First-principles data

Formula & Symmetry & Method & Maximum polar LO phonon wavenumber [1/cm] \\
\hline
WTbB$_{4}$ & No. 55 & r2SCAN & 833 \\
W$_{2}$ScAgO$_{8}$ & No. 15 & r2SCAN & 912 \\
Ba5P4 & Pnma & r2SCAN and r2SCAN+rVV10 & 368 \\
Sr2ZnZrS5 & Cmc21 & r2SCAN & 360 \\
wadsleyite (Mg$_{2}$SiO$_{4}$) & No. 74 & r2SCAN & 1042 \\
Ir$_{5}$Ta$_{4}$Sb$_{5}$ & No. 82 & r2SCAN & 232 \\
Au3ScO6 & P-1 & r2SCAN & 744 \\
γ-CaSO$_{4}$ & No. 181 & r2SCAN & 1231 \\
LaLuO3 & Pnma & r2SCAN & 599 \\
FeSb$_{3}$P$_{6}$O$_{24}$ & No. 146 & r2SCAN+U and HSE06 & 1284 \\
PdPS & No. 60 & r2SCAN and r2SCAN+rVV10 & 491 \\
Fe$_{2}$Ba$_{4}$S$_{4}$I$_{5}$ & No. 87 & r2SCAN+rVV10 and HSE06 & 387 \\
MgSiTeO$_{6}$ & No. 163 & r2SCAN & 836 \\
K$_{2}$TeI$_{6}$ & No. 14 & r2SCAN and r2SCAN+rVV10 & 177 \\
Pb$_{2}$O$_{3}$ & No. 63 & r2SCAN and r2SCAN+rVV10 & 560 \\
CrVP$_{2}$O$_{8}$F$_{2}$ & No. 2 & r2SCAN+U and HSE06 & 1243 \\
AgC$_{2}$N$_{3}$ & No. 152 & r2SCAN and r2SCAN+rVV10 & 2388 \\
FeRhTeO6 & P42nm & r2SCAN+U and HSE06 & 752 \\
NiMn$_{2}$P$_{3}$O$_{12}$ & No. 5 & r2SCAN+U and HSE06 & 1294 \\
CuBSe$_{2}$ & No. 33 & r2SCAN & 629 \\
Al$_{2}$NiS$_{4}$ & No. 74 & r2SCAN and HSE06 & 490 \\
Ca3(BO3)As & P63/mmc & r2SCAN & 1342 \\
CaFeSnP$_{3}$O$_{12}$ & No. 161 & r2SCAN+U and HSE06 & 1267 \\
KSr$_{4}$B$_{3}$O$_{9}$ & No. 40 & r2SCAN & 1341 \\